{"formula": "low-cristobalite SiO2 (101) facet carrying trimethylsilyloxy groups at 2.4/nm² and OH at 2.4/nm²", "case": "F atom (bonded to B; one of 3 alike) of intact adsorbed BF3, coverage 0.61 per nm²", "xc": "r2SCAN ΔSCF on r2SCAN+rVV10 geometries", "remark": "its lab check passed, but had no case like this; one of several forms of this termination", "F 1s core ionization energy (relative to the vacuum level of the surface with no adsorbate, calibrated using one experimental peak) [eV]": 691.59}
{"formula": "pristine (0001) facet of α-phase Al2O3", "case": "F atom (bonded to Al of the surface; F-surface Al 1.64 Å) of reacted MoF6 (split into F4Mo (on Al and O) and 2 × F (on Al)), coverage 0.73 per nm²", "xc": "HSE06 ΔSCF on r2SCAN+rVV10 geometries", "remark": "its lab check passed, but had no case like this; other products may be lower", "F 1s core ionization energy (relative to the vacuum level of the surface with no adsorbate, calibrated using one experimental peak) [eV]": 689.34}